Simulation summary

model 2 of an O vacancy with added 2 F near the a-SiO2/a-InGaZnO4 interface, distance from interface 2 into the amorphous InGaZnO4: 1.3 Å
functional: HSE06
remark: one site in one model; a lower structure may be missing; not checked against measurements
binding energy (positive if bound) relative to 2 separate atoms of interstitial F 7.0 Å into the amorphous InGaZnO4 (Fermi level at the VBM of amorphous InGaZnO4): 2.50 eV